Simulation summary

- amorphous Ga-Zn mixed oxide with a molar Ga-to-Zn ratio of 2:1, O atom (bonded to 2 Ga and 1 Zn; 2.78 Å from the defect) at an O vacancy holding one H (charge +1; as H on metal; the missing O was bonded to 2 Ga and 2 Zn; nearest metals Ga at 1.7 Å, Ga at 2.2 Å, Zn at 2.5 Å, Zn at 2.5 Å and Zn at 2.9 Å): r2SCAN (remark: such values missed their lab check; a learned potential made the glass) quadrupole coupling C_Q of ¹⁷O 6.41 MHz, field-gradient asymmetry η 0.56